Simulation summary

Q: What does DFT (r2SCAN) give for a Cr_Mo center in dimolybdenum nitride (No. 141)?
A: The net Bader charge of chromium is 0.94 e, the local magnetic moment on Cr is 2.60 Bohr magnetons, the defect relaxation volume is -0.5 Å3 and the closest Cr-N contact is 1.99 Å.

Q: What does DFT (r2SCAN) give for Cr diffusing interstitially in nickel disilicide (No. 225)?
A: The QB(Cr, TS) from Bader charge analysis is 0.63 e, the transition-state chromium magnetic moment is 3.01 Bohr magnetons, the relaxation volume ΔV_rel at the transition state is 17.8 Å3, the shortest Cr–Si separation in the transition-state geometry is 2.33 Å and the shortest Cr–Ni separation in the transition-state geometry is 2.37 Å.

Task: estimate the DFT (r2SCAN) result for a Cr_i center in zirconium carbide (No. 225).
Answer: net Bader charge of chromium 0.93 e, local magnetic moment on Cr 0 Bohr magnetons, defect relaxation volume 19.6 Å3, closest Cr-C contact 1.90 Å and closest Cr-Zr contact 2.42 Å